compound & system & method & remark & result \\
\hline
freestanding (111)-oriented monoclinic HfO₂ (P21/c) thin film with a thickness of 10 cation layers & bare & r²SCAN+rVV10 & not checked against measurements & mean bond length of surface oxygen with 2 cation neighbours 1.99 angstrom; mean net Bader charge of surface O coordinated to 2 metal atoms -1.26 e; mean bond length of surface oxygen with 3 cation neighbours 2.14 angstrom; mean net Bader charge of surface O coordinated to 3 metal atoms -1.33 e; mean bond length of surface oxygen with 4 cation neighbours 2.20 angstrom; mean net Bader charge of surface O coordinated to 4 metal atoms -1.34 e \\
a free-standing (110) film of 12 cation layers cut from monoclinic (P21/c) Hf0.5Zr0.5O2 & Hf and Zr in alternate planes, bare & r²SCAN+rVV10 & not checked against measurements & average bond length of 2-fold coordinated O at the surface with the higher vacuum level 1.98 angstrom; mean Bader charge on O atoms coordinated to 2 cations on the higher-vacuum-level face -1.25 e; average bond length of 3-fold coordinated O at the surface with the higher vacuum level 2.11 angstrom; mean Bader charge on O atoms coordinated to 3 cations on the higher-vacuum-level face -1.31 e \\
free-standing (001) slab of tetragonal (P42/nmc) ZrO₂ with 6 cation layers & indexed on a 3.6 × 3.6 × 5.2 Å cell, at +3% biaxial strain, bare, held to its symmetry & r²SCAN+rVV10 & not checked against measurements; keeps its phase only while its symmetry is held & mean bond length of surface oxygen with 2 cation neighbours 2.06 angstrom; mean net Bader charge of surface O coordinated to 2 metal atoms -1.27 e; mean bond length of surface oxygen with 4 cation neighbours 2.29 angstrom; mean net Bader charge of surface O coordinated to 4 metal atoms -1.35 e \\
6-cation-layer rutile (P42/mnm) TiO₂(110) slab in vacuum & 2×1 cell, bare & r²SCAN+rVV10 & not checked against measurements & mean bond length of surface oxygen with 2 cation neighbours 1.82 angstrom; mean net Bader charge of surface O coordinated to 2 metal atoms -1.03 e; mean bond length of surface oxygen with 3 cation neighbours 1.97 angstrom; mean net Bader charge of surface O coordinated to 3 metal atoms -1.21 e \\